DFT results

## CsInUBr$_{6}$ (P$\bar{3}$1c)
r²SCAN+U results
μ$_{0M}$: 0.057 T